r²SCAN run on Ta3ZrW2 (P4/mmm), +2% uniaxial strain along [001] finished: electronic DOS in a window of about ±0.2 eV centered on the Fermi energy = 0.926 states/eV per atom, elastic strain energy = 4.190 meV atom⁻¹, longitudinal stress in uniaxial tension (+) or compression (−) = 3.790 GPa